Relaxed structures from a DFT study of these cases:
- N on O's site with added H near the interface of amorphous SiO2 on amorphous InGaZnO4
- N on O's site near the interface of amorphous SiO2 on amorphous InGaZnO4

They can include metastable forms and reference structures, such as a clean host or a free molecule. Learned potentials proposed many of the starting structures, and made any amorphous part.

A periodic cell (Ga20In20NO149Si35Zn20, charge +4, net moment 1 μB), relaxed in r2SCAN:
245
Lattice="11 0 0 0 11 0 0 0 26.3236" pbc="T T T"
O 6.88 4.503 0.04
O 7.533 9.882 0.14
Si 9.202 10.1 0.149
O 4.717 10.25 0.063
O 6.656 1.855 0.432
O 4.613 3.734 0.506
O 1.507 7.438 0.472
Zn 8.777 2.187 0.649
Zn 0.399 5.72 0.551
O 2.22 2.42 0.667
O 2.031 10.325 0.742
Ga 6.247 0.114 0.751
O 9.524 0.494 0.814
In 5.358 5.761 0.845
O 9.467 6.039 0.944
O 9.884 8.958 1.144
O 6.373 7.608 1.319
Ga 0.715 8.707 1.637
In 8.432 7.517 1.812
Zn 3.082 3.785 1.879
In 2.05 0.933 2.123
O 1.085 4.612 2.112
O 9.064 3.243 2.264
Zn 5.223 8.886 2.524
O 6.184 10.667 2.546
O 3.344 8.214 2.596
O 4.475 5.253 2.686
Ga 10.76 3.487 2.863
O 0.185 7.4 3.021
O 0.454 1.824 3.134
O 0.917 9.982 3.059
O 6.115 2.679 3.255
O 3.531 10.911 3.292
O 3.188 2.521 3.393
Zn 7.971 2.375 3.53
O 8.243 8.518 3.634
Zn 0.973 5.772 3.703
Ga 2.588 9.431 3.722
Ga 5.71 4.379 3.795
Zn 3.989 6.809 3.757
O 7.159 5.526 3.929
Zn 7.594 10.302 3.922
In 5.077 1.053 4
In 10.777 0.326 4.36
O 8.729 0.861 4.495
O 5.341 8.106 4.452
O 10.557 4.364 4.575
In 10.072 8.059 4.641
O 2.553 6.044 4.834
Zn 7.005 7.305 4.955
Ga 2.601 2.22 5.101
In 8.588 4.825 5.319
O 1.589 0.723 5.42
O 6.342 10.863 5.38
O 4.899 4.537 5.473
O 2.582 8.955 5.505
O 7.355 3.12 5.708
O 10.444 9.786 5.675
O 8.717 6.887 5.812
O 4.25 1.742 5.879
Zn 5.222 9.268 6.039
O 0.24 7.006 6.099
Ga 1.998 7.343 6.102
O 2.018 3.596 6.215
Ga 3.315 4.953 6.329
In 7.736 1.154 6.5
Zn 0.18 4.014 6.643
O 10.738 1.677 6.843
Ga 5.778 3.562 6.826
In 2.156 10.469 6.968
O 6.394 8.041 7.117
O 9.525 4.826 7.302
O 2.957 6.466 7.381
Ga 9.962 6.679 7.456
O 4.234 10.125 7.495
Ga 4.449 0.963 7.629
Zn 10.286 9.588 7.577
N 10.922 1.108 7.84
O 6.055 1.857 7.823
O 6.659 4.966 7.757
O 8.486 10.619 7.766
O 4.074 3.962 7.91
O 8.685 2.359 8.138
Ga 7.615 8.98 8.09
O 2.643 1.251 8.181
O 9.221 8.111 8.349
O 1.112 9.272 8.26
Zn 5.823 6.705 8.448
Ga 2.485 3.063 8.492
O 0.758 3.629 8.619
Ga 8.037 4.022 8.62
O 0.318 6.383 8.808
Zn 9.192 0.963 9.306
In 2.255 6.978 9.352
O 4.285 7.656 9.445
Ga 10.816 4.831 9.644
O 4.773 0.616 9.721
Zn 4.901 4.292 9.797
O 6.848 9.175 9.762
Ga 6.285 1.588 9.912
O 8.969 4.961 9.948
In 4.729 9.56 9.896
O 6.69 3.393 9.978
Zn 0.958 9.67 10.166
O 3.248 3.044 10.254
O 6.237 6.163 10.431
O 10.275 10.696 10.487
O 7.775 0.749 10.624
O 3.452 5.6 10.558
O 2.788 10.117 10.879
In 3.041 1.142 11.002
O 1.375 7.995 11.08
In 8.386 9.6 11.112
Ga 7.911 5.909 11.194
O 0.563 5.017 11.323
O 9.743 2.572 11.371
Ga 4.721 6.753 11.353
Zn 2.387 4.261 11.505
O 8.907 7.399 11.666
Ga 10.608 1.024 11.902
O 5.783 2.014 11.925
O 1.267 1.763 11.97
In 7.779 2.723 11.961
O 4.769 8.528 12.043
In 0.181 6.905 12.385
Zn 10.637 3.879 12.605
O 7.516 4.715 12.578
In 2.698 8.965 12.825
O 3.579 1.139 13.048
O 7.589 9.505 13.006
O 4.533 5.769 13.063
O 9.856 10.961 13.206
Si 5.143 1.482 13.344
O 2.413 4.213 13.446
O 2.17 6.905 13.416
O 10.176 5.536 13.621
Zn 8.523 7.865 13.637
Ga 5.732 9.16 13.613
O 5.869 0.089 13.741
O 10.431 8.401 13.671
O 1.327 10.26 13.697
Si 3.086 5.65 13.913
In 1.938 2.103 14.04
O 8.231 2.065 14.004
In 5.984 4.491 14.018
Zn 7.821 0.162 14.102
O 10.828 2.652 14.081
Si 10.806 9.92 14.087
O 5.258 2.666 14.401
O 6.599 7.662 14.394
O 4.035 9.169 14.546
Si 9.46 2.586 14.973
Si 9.764 5.496 15.198
O 8.677 6.717 15.442
O 9.059 4.07 15.472
O 3.479 5.641 15.468
O 10.293 10.116 15.616
O 6.435 5.332 15.741
Si 7.023 6.796 15.726
O 2.109 2.068 15.999
O 0.065 5.674 16.103
Si 3.995 9.675 16.126
O 9.71 1.608 16.217
O 5.352 10.538 16.276
O 7.857 10.836 16.342
O 2.7 10.549 16.489
Si 9.474 0.065 16.639
O 4.395 3.703 16.977
Si 3.612 5.101 17.013
O 6.629 7.562 17.07
O 4.136 8.441 17.137
Si 6.469 0.175 17.229
Si 2.428 1.024 17.169
O 6.257 1.77 17.343
O 2.107 4.948 17.596
Si 0.593 5.521 17.629
Si 4.935 2.531 17.939
O 4.505 6.081 17.947
Si 5.223 7.521 17.913
O 3.751 1.426 18.032
O 1.188 0.954 18.193
O 0.594 7.017 18.246
O 9.852 10.795 18.159
O 10.584 4.563 18.462
O 6.484 10.505 18.691
Si 10.848 0.747 19.055
O 9.998 2.108 19.279
O 5.354 3.14 19.379
O 5.698 8.077 19.357
O 2.611 8.102 19.616
Si 1.154 7.395 19.708
Si 10.315 3.615 19.755
Si 5.862 9.613 19.899
O 4.342 9.991 20.327
O 3.112 4.035 20.363
O 0.205 0.052 20.451
O 1.304 6.024 20.541
O 0.155 8.415 20.465
O 0.647 3.498 20.646
Si 4.689 3.895 20.636
O 9.133 4.219 20.721
O 5.237 5.409 20.852
Si 3.321 8.858 20.873
Si 1.762 4.569 21.045
O 6.753 9.785 21.222
Si 0.577 9.742 21.309
O 2.152 9.628 21.684
O 4.039 7.705 21.784
O 4.934 3.058 21.998
Si 4.989 6.431 22.079
Si 8.812 4.013 22.293
O 7.515 3.092 22.495
O 6.463 6.96 22.468
O 1.914 4.678 22.643
O 10.796 9.812 22.702
Si 6.727 10.4 22.737
O 6.055 0.868 22.787
Si 6.092 2.459 22.942
O 10.128 3.417 23.018
O 8.869 8.062 23.041
O 8.294 10.637 23.116
O 8.518 5.422 23.163
O 4.349 5.567 23.331
Si 7.797 6.908 23.325
Si 9.421 9.546 23.451
O 6.005 9.419 23.779
Si 2.91 4.991 23.851
O 5.796 2.88 24.492
Si 10.542 3.353 24.582
O 2.964 3.603 24.713
O 2.299 6.227 24.736
O 0.708 2.267 24.826
O 7.444 6.925 24.94
O 2.832 8.998 25.021
O 9.755 9.665 25.031
O 2.965 0.825 25.072
O 10.86 4.843 25.201
O 9.106 3.07 25.337
Si 2.246 2.285 25.362
In 6.017 8.479 25.547
In 8.678 5.199 25.561
Si 2.715 7.492 25.648
Si 3.12 10.389 25.843
Si 5.932 3.173 26.062
O 4.284 7.196 26.086

A periodic cell (Ga20In20NO149Si35Zn20, charge +2, net moment 1 μB), relaxed in r2SCAN:
245
Lattice="11 0 0 0 11 0 0 0 26.3236" pbc="T T T"
O 6.804 4.562 0.051
O 7.428 9.941 0.065
Si 9.098 10.011 0.118
O 6.613 1.899 0.437
Zn 8.79 2.11 0.489
O 4.546 3.76 0.504
Zn 0.353 5.73 0.491
O 1.381 7.519 0.5
O 9.549 0.438 0.61
O 2.142 2.519 0.613
Ga 6.136 0.156 0.69
O 2.026 10.467 0.719
In 5.244 5.805 0.851
O 9.432 6.05 0.9
O 9.662 8.918 1.222
O 6.326 7.605 1.298
Ga 0.45 8.601 1.749
Zn 2.989 3.864 1.898
O 9.026 3.303 2.003
O 1.059 4.691 2.048
In 8.34 7.32 2
In 1.969 1.027 2.07
Zn 5.178 8.848 2.548
O 6.004 10.679 2.457
O 3.279 8.237 2.599
Ga 10.695 3.531 2.706
O 4.401 5.299 2.701
O 0.303 1.825 2.977
O 10.913 7.333 3.078
O 0.761 9.91 3.088
Zn 7.862 2.48 3.222
O 3.347 0.008 3.3
O 5.997 2.751 3.284
O 3.029 2.606 3.414
O 8.095 8.491 3.693
Ga 2.499 9.47 3.683
Zn 7.476 10.3 3.736
Ga 5.678 4.477 3.811
Zn 0.865 5.766 3.766
Zn 3.887 6.839 3.799
O 7.16 5.606 3.884
In 4.936 1.102 3.997
O 8.581 0.917 4.108
In 10.633 0.395 4.301
O 10.508 4.397 4.368
O 5.258 8.105 4.47
In 9.95 8.198 4.726
O 2.448 6.114 4.878
Ga 2.415 2.292 5.121
Zn 6.934 7.326 5.08
O 6.259 10.882 5.212
In 8.695 4.87 5.27
O 4.828 4.567 5.484
O 2.482 9.127 5.503
O 1.229 0.939 5.551
O 7.447 3.244 5.686
O 9.908 10.018 5.684
O 3.962 1.54 5.851
O 8.708 6.877 5.883
Zn 5.175 9.342 6.023
Ga 1.994 7.483 6.135
In 7.798 1.11 6.156
O 0.211 7.323 6.172
O 1.883 3.66 6.272
Ga 3.212 4.982 6.398
Ga 5.862 3.708 6.778
Zn 0.043 3.425 6.976
In 2.142 10.71 6.989
O 6.368 8.047 7.063
N 9.748 1.842 7.206
O 9.598 4.858 7.351
O 2.934 6.559 7.396
O 6.074 1.973 7.477
Ga 9.984 6.793 7.484
O 4.228 10.167 7.516
Ga 4.493 1.018 7.649
Zn 10.38 9.861 7.578
O 6.683 5.037 7.816
O 10.489 0.863 7.938
O 4.078 4.04 7.94
O 7.616 10.888 7.883
Ga 7.541 9.053 8.062
O 9.256 8.392 8.239
O 2.75 1.327 8.329
O 8.842 2.36 8.293
O 1.202 9.4 8.29
Zn 5.778 6.74 8.452
Ga 8.159 4.144 8.555
Ga 2.584 3.119 8.665
O 0.814 3.575 8.857
O 0.295 6.504 8.864
Ga 6.911 1.22 9.148
In 2.268 7.126 9.374
O 4.358 7.68 9.472
O 5.144 0.687 9.599
Ga 10.877 4.933 9.679
Zn 9.78 1.242 9.755
O 6.931 3.096 9.786
Zn 5.197 4.105 9.811
O 6.895 8.952 9.804
In 4.835 9.624 9.815
O 9.022 4.959 9.984
Zn 1.195 9.854 10.199
O 3.482 3.155 10.369
O 6.163 5.897 10.482
O 7.976 0.643 10.592
O 3.251 5.781 10.684
O 10.534 10.669 10.796
O 3.045 10.263 10.926
In 8.534 9.53 11.004
In 3.529 1.26 11.174
Ga 7.906 5.829 11.23
O 1.463 8.142 11.163
O 9.834 2.418 11.424
O 0.561 5.038 11.389
Ga 4.698 6.72 11.355
Zn 2.403 4.293 11.559
O 8.926 7.311 11.668
In 7.708 2.494 11.771
O 1.516 1.794 12.034
O 5.666 2.095 12.139
O 4.841 8.472 12.085
Ga 10.867 1.009 12.203
In 0.308 6.923 12.434
O 7.606 4.514 12.518
Zn 10.5 3.905 12.565
In 2.806 9.004 12.823
O 7.673 9.485 12.897
O 4.625 5.718 13.114
O 3.658 1.033 13.324
O 2.492 4.236 13.518
O 2.264 6.922 13.47
O 9.965 10.978 13.459
Si 5.213 1.451 13.586
O 10.195 5.539 13.631
Zn 8.566 7.846 13.591
Ga 5.831 9.146 13.583
O 10.456 8.352 13.733
O 6.015 0.058 13.816
O 1.383 10.175 13.788
O 8.253 2.056 13.95
Zn 7.971 0.122 13.973
O 10.86 2.602 13.996
In 6.087 4.342 13.965
Si 3.183 5.669 13.961
In 2.046 2.197 14.106
Si 10.881 9.835 14.228
O 6.725 7.708 14.436
O 4.133 9.183 14.568
O 5.335 2.606 14.678
Si 9.497 2.521 14.914
Si 9.806 5.453 15.206
O 9.147 4.001 15.475
O 3.504 5.685 15.536
O 8.726 6.647 15.516
O 6.442 5.316 15.66
Si 7.076 6.756 15.727
O 10.366 9.971 15.771
O 9.782 1.523 16.144
O 2.05 2.07 16.08
O 0.132 5.645 16.082
Si 4.056 9.703 16.13
O 5.364 10.625 16.323
O 7.895 10.821 16.41
O 2.737 10.548 16.509
Si 9.511 0.015 16.668
O 4.4 3.727 17.055
Si 3.634 5.132 17.063
O 6.678 7.486 17.098
O 4.219 8.472 17.148
Si 2.446 1.009 17.207
Si 6.516 0.209 17.261
O 6.308 1.804 17.425
Si 0.613 5.556 17.62
O 2.127 4.989 17.659
Si 5.275 7.527 17.929
Si 4.953 2.537 17.98
O 4.518 6.109 18.007
O 3.778 1.423 18.051
O 0.582 7.07 18.203
O 9.863 10.821 18.211
O 1.245 0.895 18.284
O 10.569 4.63 18.453
O 6.51 10.524 18.72
Si 10.861 0.769 19.088
O 10.037 2.155 19.241
O 5.329 3.127 19.444
O 5.731 8.098 19.378
O 2.584 8.21 19.561
Si 10.283 3.669 19.727
Si 1.145 7.468 19.657
Si 5.878 9.636 19.914
O 4.355 10.024 20.336
O 3.055 4.008 20.408
O 0.139 8.467 20.437
O 0.137 0.111 20.527
O 1.344 6.097 20.479
O 0.583 3.6 20.664
Si 4.632 3.878 20.679
O 9.048 4.225 20.652
Si 3.293 8.916 20.845
O 5.157 5.401 20.877
Si 1.726 4.643 21.043
O 6.763 9.828 21.238
Si 0.542 9.772 21.328
O 3.967 7.727 21.737
O 2.129 9.684 21.665
O 4.871 3.046 22.045
Si 4.918 6.465 22.067
Si 8.738 4.023 22.23
O 7.46 3.076 22.442
O 6.398 6.992 22.404
O 1.842 4.819 22.637
O 10.773 9.768 22.733
Si 6.715 10.396 22.769
O 6.042 0.866 22.854
O 10.076 3.452 22.931
O 8.817 8.032 22.931
Si 6.055 2.462 22.966
O 8.423 5.419 23.086
O 8.282 10.61 23.175
Si 7.727 6.907 23.267
O 4.277 5.655 23.351
Si 9.384 9.47 23.454
O 5.974 9.375 23.749
Si 2.829 5.097 23.865
O 5.779 2.926 24.502
Si 10.473 3.411 24.499
O 2.897 3.69 24.68
O 0.648 2.339 24.757
O 2.21 6.311 24.774
O 7.383 6.931 24.875
O 2.901 0.916 24.993
O 2.71 9.074 25.013
O 9.665 9.429 25.045
O 10.779 4.897 25.122
O 9.027 3.111 25.225
Si 2.179 2.364 25.32
In 8.599 5.225 25.553
In 5.968 8.492 25.557
Si 2.606 7.592 25.689
Si 3.049 10.486 25.797
Si 5.882 3.221 26.08
O 4.176 7.279 26.118
O 4.66 10.322 26.243

A periodic cell (Ga20In20NO149Si35Zn20, charge +2, net moment 1 μB), relaxed in r2SCAN:
245
Lattice="11 0 0 0 11 0 0 0 26.3236" pbc="T T T"
O 4.67 10.26 0.01
O 6.814 4.515 0.055
O 7.494 9.885 0.113
Si 9.17 10.039 0.089
O 6.608 1.844 0.431
O 9.594 0.489 0.51
O 4.554 3.72 0.517
Zn 0.361 5.735 0.534
O 1.45 7.463 0.455
Zn 8.749 2.126 0.568
O 2.173 2.392 0.655
O 1.985 10.332 0.728
Ga 6.185 0.097 0.751
In 5.271 5.757 0.872
O 9.431 6.063 0.897
O 9.817 8.989 1.199
O 6.315 7.591 1.279
Ga 0.666 8.703 1.668
In 8.368 7.491 1.798
Zn 3.002 3.772 1.898
O 1.07 4.606 2.03
In 1.962 0.928 2.145
O 9 3.265 2.102
O 6.143 10.62 2.518
O 3.317 8.205 2.618
Zn 5.203 8.861 2.586
Ga 10.702 3.473 2.742
O 4.417 5.254 2.71
O 0.291 1.769 3.033
O 0.174 7.346 2.976
O 0.882 9.968 3.079
O 3.497 10.925 3.225
O 5.997 2.675 3.278
Zn 7.88 2.442 3.389
O 3.02 2.545 3.425
O 8.123 8.393 3.621
Zn 0.969 5.711 3.713
Ga 2.57 9.453 3.728
Ga 5.656 4.386 3.825
Zn 3.943 6.809 3.811
Zn 7.589 10.229 3.887
O 7.118 5.497 3.983
In 5.03 1.009 4.057
O 8.626 0.884 4.231
In 10.66 0.328 4.399
O 10.532 4.425 4.353
O 5.302 8.083 4.489
In 10.014 7.962 4.568
O 2.516 6.047 4.881
Zn 6.961 7.245 5.047
Ga 2.471 2.24 5.145
In 8.709 4.791 5.293
O 6.348 10.841 5.301
O 1.411 0.763 5.447
O 4.81 4.463 5.497
O 2.561 9.051 5.523
O 9.96 9.734 5.49
O 7.478 3.15 5.655
O 8.734 6.802 5.846
O 4.012 1.478 5.866
O 0.246 7.172 6.113
Ga 2.016 7.417 6.117
Zn 5.26 9.316 6.067
In 7.962 1.132 6.349
O 1.914 3.597 6.299
Ga 3.23 4.936 6.428
Ga 5.887 3.682 6.787
In 2.223 10.645 6.996
N 10.141 0.681 7.065
Zn 0.116 3.511 7.116
O 6.4 7.995 7.088
O 9.622 4.777 7.36
O 2.945 6.526 7.406
Ga 9.992 6.74 7.433
Zn 10.417 9.751 7.445
O 6.048 1.992 7.513
O 4.279 10.142 7.556
Ga 4.526 0.997 7.687
O 10.898 1.6 7.705
O 6.712 5.035 7.773
O 4.074 4.044 7.98
O 7.539 10.843 7.959
Ga 7.566 9.019 8.08
O 9.278 8.344 8.167
O 2.772 1.302 8.332
O 1.251 9.324 8.259
O 8.508 2.321 8.351
Zn 5.794 6.734 8.485
Ga 8.07 4.086 8.648
Ga 2.602 3.09 8.693
O 0.287 6.528 8.846
O 0.893 3.687 8.967
Ga 6.941 1.339 9.18
In 2.259 7.158 9.353
Zn 9.808 1.462 9.512
O 4.342 7.721 9.48
O 5.168 0.708 9.639
Ga 10.847 5 9.717
O 6.929 8.923 9.833
In 4.876 9.65 9.825
O 6.758 3.225 9.925
Zn 5.072 4.194 9.871
O 8.989 5.019 9.97
Zn 1.2 9.909 10.146
O 3.439 3.152 10.407
O 6.163 5.998 10.474
O 10.525 10.849 10.535
O 3.272 5.779 10.649
O 7.937 0.719 10.668
O 3.041 10.298 10.916
In 8.508 9.676 10.993
O 1.44 8.195 11.133
In 3.583 1.276 11.213
Ga 7.893 5.9 11.228
O 9.816 2.547 11.341
O 0.532 5.113 11.418
Ga 4.68 6.773 11.352
Zn 2.352 4.318 11.542
O 8.938 7.369 11.653
In 7.673 2.569 11.779
Ga 10.832 1.099 12.015
O 1.504 1.826 12.011
O 4.829 8.523 12.086
O 5.627 2.123 12.19
In 0.281 6.986 12.423
O 7.596 4.595 12.536
Zn 10.447 3.979 12.581
In 2.793 9.049 12.804
O 7.652 9.531 12.88
O 4.604 5.757 13.101
O 9.964 0.012 13.25
O 3.634 1.063 13.371
O 2.251 6.961 13.441
O 2.468 4.266 13.5
Si 5.189 1.485 13.639
O 10.164 5.617 13.647
Zn 8.55 7.892 13.566
Ga 5.808 9.19 13.598
O 10.436 8.42 13.694
O 1.379 10.23 13.753
O 5.997 0.089 13.853
Zn 7.963 0.178 13.891
O 8.239 2.092 13.925
Si 3.157 5.698 13.941
O 10.822 2.679 14.002
In 6.062 4.386 13.971
In 1.981 2.218 14.082
Si 10.857 9.921 14.124
O 6.719 7.751 14.413
O 4.106 9.205 14.57
O 5.346 2.646 14.718
Si 9.458 2.587 14.908
Si 9.766 5.507 15.216
O 9.073 4.063 15.452
O 3.473 5.705 15.519
O 8.704 6.712 15.543
O 10.301 10.095 15.643
O 6.414 5.376 15.656
Si 7.052 6.814 15.721
O 9.717 1.598 16.149
O 2.034 2.114 16.059
O 0.091 5.647 16.104
Si 4.015 9.725 16.132
O 5.335 10.623 16.345
O 7.865 10.835 16.429
O 2.703 10.588 16.492
Si 9.473 0.07 16.632
O 4.404 3.753 17.042
Si 3.614 5.143 17.043
O 6.62 7.558 17.074
Si 2.429 1.054 17.186
O 4.145 8.495 17.16
Si 6.49 0.214 17.274
O 6.297 1.812 17.415
O 2.112 4.969 17.643
Si 0.594 5.525 17.631
Si 5.223 7.556 17.918
O 3.765 1.454 18.03
Si 4.95 2.557 17.962
O 4.488 6.128 17.989
O 9.893 10.812 18.149
O 0.574 7.027 18.243
O 1.236 0.956 18.272
O 10.565 4.583 18.464
O 6.473 10.545 18.744
Si 10.858 0.756 19.064
O 9.995 2.115 19.261
O 5.344 3.134 19.426
O 5.697 8.103 19.37
O 2.584 8.141 19.61
Si 10.28 3.624 19.74
Si 1.14 7.408 19.699
Si 5.85 9.633 19.925
O 3.068 3.985 20.389
O 4.328 10.001 20.368
O 0.154 0.06 20.48
O 1.32 6.038 20.529
O 0.132 8.415 20.464
O 0.597 3.523 20.652
Si 4.646 3.871 20.666
O 9.073 4.201 20.69
O 5.162 5.396 20.868
Si 3.288 8.874 20.882
Si 1.73 4.573 21.047
Si 0.538 9.742 21.318
O 6.741 9.796 21.25
O 2.116 9.643 21.689
O 3.975 7.699 21.787
O 4.893 3.035 22.029
Si 4.922 6.425 22.088
Si 8.763 3.99 22.265
O 7.478 3.051 22.47
O 6.398 6.948 22.451
O 1.861 4.69 22.645
O 10.751 9.779 22.71
O 6.03 0.849 22.846
Si 6.698 10.378 22.776
O 8.813 8.011 22.922
Si 6.06 2.444 22.968
O 10.094 3.414 22.975
O 8.446 5.391 23.12
O 8.263 10.588 23.183
O 4.289 5.566 23.343
Si 7.743 6.878 23.29
Si 9.375 9.454 23.438
O 5.955 9.374 23.775
Si 2.848 4.996 23.865
O 5.771 2.897 24.505
Si 10.486 3.363 24.549
O 2.906 3.605 24.715
O 2.23 6.24 24.728
O 0.653 2.279 24.802
O 7.417 6.918 24.902
O 2.9 0.823 25.035
O 2.78 9.005 25
O 9.684 9.403 25.022
O 10.801 4.847 25.173
O 9.032 3.08 25.267
Si 2.185 2.278 25.359
In 8.616 5.185 25.564
Si 2.655 7.506 25.641
In 5.969 8.463 25.561
Si 3.064 10.396 25.831
Si 5.884 3.174 26.085
O 4.219 7.185 26.071

A periodic cell (Ga20In20NO149Si35Zn20, charge -1), relaxed in r2SCAN:
245
Lattice="11 0 0 0 11 0 0 0 26.3236" pbc="T T T"
O 6.913 4.604 0.001
Si 9.391 10.095 0.019
O 9.938 0.567 0.061
O 7.709 10.028 0.18
O 6.796 1.952 0.464
Zn 0.557 5.859 0.456
O 1.608 7.595 0.508
Zn 9.003 2.062 0.644
O 2.2 2.576 0.625
O 4.706 3.8 0.613
Ga 6.359 0.208 0.709
O 2.423 10.513 0.803
O 9.678 6.141 0.929
In 5.501 5.855 1.027
O 6.787 7.485 1.128
O 10.073 9.118 1.142
Zn 3.047 3.978 1.894
In 8.756 7.63 1.929
Ga 0.906 8.755 1.912
O 9.164 3.38 2.005
In 1.995 1.083 2.091
O 1.191 4.891 2.104
O 5.864 10.775 2.401
Ga 10.776 3.775 2.719
O 4.362 5.471 2.745
Zn 4.448 9.453 2.71
O 8.677 0.62 2.934
O 2.638 8.517 2.92
O 0.733 10.364 2.992
O 10.893 7.612 3.111
O 0.59 2.182 3.203
O 3.272 2.605 3.3
Zn 8.163 2.462 3.445
O 6.24 2.911 3.361
O 3.446 0.023 3.451
Zn 7.426 10.368 3.61
O 8.116 8.562 3.679
Zn 0.806 6.05 3.844
Zn 3.681 7.043 3.803
In 5.062 1.308 3.915
Ga 5.559 4.522 3.931
O 7.001 5.657 3.956
In 10.379 0.666 4.213
Ga 2.121 9.984 4.186
O 10.369 4.762 4.304
O 5.112 8.336 4.27
Zn 6.831 7.417 4.846
Ga 2.416 2.243 4.931
In 9.888 8.269 4.857
O 2.329 6.331 4.981
O 6.361 0.098 5.149
N 9.278 2.246 5.232
O 1.446 0.698 5.295
In 8.426 4.846 5.337
O 4.575 4.674 5.493
O 10.285 10.091 5.709
O 4.059 1.813 5.775
Zn 10.728 3.346 5.829
O 8.594 6.926 5.837
O 2.425 9.24 5.795
O 1.611 3.628 5.869
Zn 5.212 9.473 5.889
O 6.972 3.491 6.064
Ga 2.882 4.99 6.244
O 0.143 7.217 6.202
In 7.685 1.439 6.425
Ga 1.866 7.677 6.569
Ga 5.336 3.665 6.93
O 6.171 7.927 6.856
In 1.483 10.664 7.165
Ga 4.296 0.912 7.41
O 9.211 4.888 7.405
O 3.038 6.496 7.433
Ga 9.847 6.713 7.471
O 4.485 10.122 7.544
Zn 9.643 10.116 7.58
O 7.755 10.622 7.619
O 5.803 1.894 7.734
O 3.548 3.898 7.739
Zn 5.109 6.711 7.997
Ga 7.335 8.825 7.965
O 2.625 1.147 8.194
O 6.05 4.952 8.172
O 9.106 8.268 8.24
O 1.574 8.788 8.27
O 8.377 2.263 8.375
O 10.946 0.186 8.475
Ga 7.81 4.087 8.573
Ga 2.297 2.907 8.651
O 0.281 6.247 8.747
O 0.485 3.225 8.839
Zn 10.084 1.781 9.175
Ga 6.655 1.389 9.393
In 2.212 6.969 9.431
O 4.284 7.619 9.544
Ga 10.698 4.747 9.57
O 6.752 8.936 9.706
In 4.679 9.603 9.708
O 5 0.613 9.963
O 6.643 3.192 10.013
Zn 5.019 4.306 9.953
O 8.881 4.792 9.996
Zn 0.918 9.607 9.998
O 3.209 2.99 10.301
O 3.424 5.567 10.609
O 7.723 0.627 10.716
O 6.212 5.905 10.79
O 2.772 10.092 10.827
In 8.345 9.574 10.858
O 10.343 10.215 10.941
In 3.253 1.082 11.111
O 1.357 7.939 11.138
O 9.828 2.283 11.274
O 0.496 4.919 11.27
Ga 7.932 5.722 11.338
Ga 4.724 6.726 11.389
Zn 2.344 4.239 11.52
O 8.979 7.19 11.709
In 7.75 2.51 11.776
Ga 10.676 0.737 11.956
O 1.325 1.538 12.027
O 4.716 8.462 12.103
O 5.732 2.416 12.425
In 0.133 6.822 12.379
Zn 10.537 3.739 12.498
O 7.763 4.444 12.676
In 2.672 8.884 12.745
O 7.57 9.424 12.799
O 4.547 5.649 13.142
O 3.622 1.056 13.206
O 2.176 6.812 13.435
O 2.423 4.125 13.472
Zn 8.508 7.857 13.539
Ga 5.75 9.14 13.542
O 9.939 10.946 13.5
Si 5.143 1.474 13.641
O 10.278 5.38 13.646
O 5.954 0.061 13.728
Zn 7.924 0.092 13.783
O 10.403 8.286 13.771
O 1.365 10.07 13.829
In 5.996 4.159 13.878
Si 3.1 5.568 13.939
O 8.239 1.988 13.985
In 1.92 2.051 14.04
O 10.833 2.604 14.046
Si 10.844 9.77 14.23
O 6.678 7.723 14.428
O 4.088 9.162 14.55
O 5.164 2.493 14.866
Si 9.477 2.466 14.938
Si 9.777 5.36 15.178
O 8.667 6.545 15.412
O 9.11 3.931 15.533
O 6.34 5.253 15.529
O 3.382 5.583 15.534
Si 7.021 6.665 15.63
O 10.378 9.919 15.792
O 2.073 1.995 16.026
O 0.056 5.607 16.126
Si 4.069 9.662 16.1
O 9.787 1.478 16.18
O 5.377 10.594 16.296
O 7.908 10.757 16.445
O 2.75 10.483 16.522
Si 9.518 10.962 16.672
O 4.398 3.709 17.128
Si 3.591 5.082 17.06
O 6.684 7.336 17.061
O 4.267 8.444 17.129
Si 6.528 0.168 17.242
Si 2.471 0.96 17.168
O 6.33 1.762 17.434
Si 0.584 5.491 17.635
O 2.096 4.918 17.69
Si 5.296 7.463 17.892
O 3.795 1.372 18.028
Si 4.969 2.484 17.979
O 4.461 6.09 17.992
O 0.578 7.002 18.236
O 9.894 10.761 18.22
O 1.28 0.853 18.257
O 10.578 4.563 18.505
O 6.523 10.486 18.707
Si 10.916 0.692 19.076
O 10.114 2.078 19.284
O 5.783 8.043 19.337
O 5.353 3.015 19.469
O 2.622 8.132 19.542
Si 1.183 7.395 19.669
Si 10.347 3.588 19.772
Si 5.913 9.58 19.889
O 4.384 9.957 20.29
O 0.242 0.034 20.507
O 3.128 3.963 20.483
O 1.401 6.044 20.512
O 0.196 8.404 20.457
O 0.654 3.561 20.711
Si 4.711 3.798 20.712
O 9.093 4.09 20.681
Si 3.361 8.827 20.814
O 5.277 5.314 20.858
Si 1.796 4.604 21.103
O 6.769 9.788 21.229
Si 0.633 9.709 21.33
O 4.074 7.648 21.682
O 2.217 9.589 21.664
Si 5.05 6.404 22.033
O 4.968 2.975 22.079
Si 8.821 3.943 22.273
O 6.52 6.946 22.356
O 7.545 3.002 22.532
O 1.941 4.829 22.691
O 10.893 9.735 22.742
O 8.926 7.996 22.765
Si 6.824 10.344 22.769
O 6.121 0.798 22.923
Si 6.131 2.402 23.045
O 10.163 3.402 22.978
O 8.546 5.385 22.992
O 8.414 10.582 23.051
Si 7.873 6.859 23.197
O 4.416 5.608 23.317
Si 9.467 9.404 23.381
O 6.209 9.281 23.788
Si 2.969 5.121 23.893
Si 10.599 3.446 24.546
O 5.824 2.879 24.564
O 0.808 2.388 24.713
O 3.049 3.736 24.732
O 2.449 6.386 24.782
O 7.613 6.903 24.801
O 3.06 0.974 25.013
O 2.935 9.128 25.028
O 9.66 9.263 24.966
O 10.959 4.948 25.105
Si 2.304 2.407 25.341
O 9.194 3.18 25.34
In 6.292 8.483 25.648
In 8.758 5.262 25.679
Si 2.844 7.651 25.734
Si 3.324 10.543 25.789
Si 6.011 3.248 26.136
O 4.944 10.389 26.121
O 4.375 7.355 26.274
